{"formula": "amorphous GeS2", "case": "one CO2 molecule, at one cell's bottleneck, centred 2.67 Å from the nearest atom of the undisturbed glass, closest contact C to S 2.88 Å, at the transition state", "xc": "r2SCAN+rVV10", "remark": "a learned potential made the glass", "harmonic wavenumber of the guest with the glass held still (highest mode) [cm-1]": 2400, "harmonic wavenumber of the guest with the glass held still (2nd highest mode) [cm-1]": 1350, "harmonic wavenumber of the guest with the glass held still (3rd highest mode) [cm-1]": 600, "harmonic wavenumber of the guest with the glass held still (4th highest mode) [cm-1]": 600, "harmonic wavenumber of the guest with the glass held still (5th highest mode) [cm-1]": 180, "harmonic wavenumber of the guest with the glass held still (6th highest mode) [cm-1]": 150}
{"formula": "amorphous-phase LaAlO3", "case": "one N2 molecule, at one cell's bottleneck, in a ring of 2 Al, 2 La and 4 O atoms, centred 1.54 Å from the nearest atom of the undisturbed glass, closest contact N to O 2.32 Å, at the transition state", "xc": "r2SCAN+rVV10", "remark": "a learned potential made the glass; bonds of the glass change; a lower path may be missing", "harmonic wavenumber of the guest with the glass held still (highest mode) [cm-1]": 2330, "harmonic wavenumber of the guest with the glass held still (2nd highest mode) [cm-1]": 420, "harmonic wavenumber of the guest with the glass held still (3rd highest mode) [cm-1]": 330, "harmonic wavenumber of the guest with the glass held still (4th highest mode) [cm-1]": 220, "harmonic wavenumber of the guest with the glass held still (5th highest mode) [cm-1]": 180}
{"formula": "Si-rich hydrogenated amorphous silicon nitride (a-SiN:H, 13 at.% H, Si52N56H16 supercell)", "case": "one H2 molecule, static, min.-energy site, 1 cell, d(center–nearest atom) = 2.18 Å in pristine glass, min. contact d(H···H) = 2.05 Å", "xc": "r2SCAN+rVV10", "remark": "the glass is a bond-switching model", "harmonic wavenumber of the guest with the glass held still (highest mode) [cm-1]": 4310, "harmonic wavenumber of the guest with the glass held still (2nd highest mode) [cm-1]": 440, "harmonic wavenumber of the guest with the glass held still (3rd highest mode) [cm-1]": 350, "harmonic wavenumber of the guest with the glass held still (4th highest mode) [cm-1]": 340, "harmonic wavenumber of the guest with the glass held still (5th highest mode) [cm-1]": 320, "harmonic wavenumber of the guest with the glass held still (6th highest mode) [cm-1]": 180}
{"formula": "amorphous-phase As2Se3", "case": "one H2O molecule, static geometry at the minimum-energy site of one simulation cell, centre 3.02 Å from the closest atom of the guest-free glass, closest contact H···Se = 2.50 Å", "xc": "r2SCAN+rVV10", "remark": "a learned potential made the glass", "harmonic wavenumber of the guest with the glass held still (highest mode) [cm-1]": 3730, "harmonic wavenumber of the guest with the glass held still (2nd highest mode) [cm-1]": 3560, "harmonic wavenumber of the guest with the glass held still (3rd highest mode) [cm-1]": 1590, "harmonic wavenumber of the guest with the glass held still (4th highest mode) [cm-1]": 460, "harmonic wavenumber of the guest with the glass held still (5th highest mode) [cm-1]": 370, "harmonic wavenumber of the guest with the glass held still (6th highest mode) [cm-1]": 290}
{"formula": "amorphous-phase Nb2O5", "case": "one triplet O2 molecule, static, min.-energy site, 1 cell, d(center–nearest atom) = 2.87 Å in pristine glass, min. contact d(O···O) = 2.92 Å", "xc": "r2SCAN+rVV10", "remark": "a learned potential made the glass; the search can miss sites where the gas takes an electron or reacts", "harmonic wavenumber of the guest with the glass held still (highest mode) [cm-1]": 1630, "harmonic wavenumber of the guest with the glass held still (2nd highest mode) [cm-1]": 140, "harmonic wavenumber of the guest with the glass held still (3rd highest mode) [cm-1]": 110, "harmonic wavenumber of the guest with the glass held still (4th highest mode) [cm-1]": 100, "harmonic wavenumber of the guest with the glass held still (5th highest mode) [cm-1]": 80, "harmonic wavenumber of the guest with the glass held still (6th highest mode) [cm-1]": 60}
{"formula": "amorphous GeSe2", "case": "one CH4 molecule, at one cell's bottleneck, centred 1.84 Å from the nearest atom of the undisturbed glass, closest contact H to Se 2.52 Å, at the transition state", "xc": "r2SCAN+rVV10", "remark": "a learned potential made the glass; the gas only turns or shifts at the saddle; the barrier is only a lower bound for its path; a lower path may be missing", "harmonic wavenumber of the guest with the glass held still (7th highest mode) [cm-1]": 1320, "harmonic wavenumber of the guest with the glass held still (8th highest mode) [cm-1]": 1300, "harmonic wavenumber of the guest with the glass held still (9th highest mode) [cm-1]": 1290, "harmonic wavenumber of the guest with the glass held still (10th highest mode) [cm-1]": 440, "harmonic wavenumber of the guest with the glass held still (11th highest mode) [cm-1]": 300, "harmonic wavenumber of the guest with the glass held still (12th highest mode) [cm-1]": 280}
{"formula": "amorphous TiSi2O6", "case": "one NH3 molecule, at one cell's lowest site, centred 2.42 Å from the nearest atom of the undisturbed glass, closest contact H to O 2.17 Å, at rest", "xc": "r2SCAN+rVV10", "remark": "a learned potential made the glass; bonds of the glass change", "harmonic wavenumber of the guest with the glass held still (7th highest mode) [cm-1]": 660, "harmonic wavenumber of the guest with the glass held still (8th highest mode) [cm-1]": 610, "harmonic wavenumber of the guest with the glass held still (9th highest mode) [cm-1]": 350, "harmonic wavenumber of the guest with the glass held still (10th highest mode) [cm-1]": 210, "harmonic wavenumber of the guest with the glass held still (11th highest mode) [cm-1]": 150, "harmonic wavenumber of the guest with the glass held still (12th highest mode) [cm-1]": 140}
{"formula": "amorphous-phase ZrSiO4", "case": "one H2O molecule, at one cell's bottleneck, in a ring of 1 Zr, 6 Si and 7 O atoms, centred 1.88 Å from the nearest atom of the undisturbed glass, closest contact H to O 1.92 Å, at the transition state", "xc": "r2SCAN+rVV10", "remark": "a learned potential made the glass; for the intact gas, which may also react with the glass; a lower path may be missing", "harmonic wavenumber of the guest with the glass held still (highest mode) [cm-1]": 3680, "harmonic wavenumber of the guest with the glass held still (2nd highest mode) [cm-1]": 3500, "harmonic wavenumber of the guest with the glass held still (3rd highest mode) [cm-1]": 1620, "harmonic wavenumber of the guest with the glass held still (4th highest mode) [cm-1]": 840, "harmonic wavenumber of the guest with the glass held still (5th highest mode) [cm-1]": 670, "harmonic wavenumber of the guest with the glass held still (6th highest mode) [cm-1]": 440}
{"formula": "amorphous Na2Si2O5", "case": "one N2 molecule, at one cell's bottleneck, in a ring of 2 Na, 3 Si and 5 O atoms, centred 1.27 Å from the nearest atom of the undisturbed glass, closest contact N to Na 2.46 Å, at the transition state", "xc": "r2SCAN+rVV10", "remark": "a learned potential made the glass; bonds of the glass change; a lower path may be missing", "harmonic wavenumber of the guest with the glass held still (highest mode) [cm-1]": 2480, "harmonic wavenumber of the guest with the glass held still (2nd highest mode) [cm-1]": 300, "harmonic wavenumber of the guest with the glass held still (3rd highest mode) [cm-1]": 260, "harmonic wavenumber of the guest with the glass held still (4th highest mode) [cm-1]": 220, "harmonic wavenumber of the guest with the glass held still (5th highest mode) [cm-1]": 180}
{"formula": "amorphous-phase Sc2O3", "case": "one He atom, at one cell's bottleneck, in a ring of 3 Sc and 3 O atoms, centred 1.82 Å from the nearest atom of the undisturbed glass, closest contact He to O 2.01 Å, at the transition state", "xc": "r2SCAN+rVV10", "remark": "a learned potential made the glass", "harmonic wavenumber of the guest with the glass held still (highest mode) [cm-1]": 770, "harmonic wavenumber of the guest with the glass held still (2nd highest mode) [cm-1]": 650}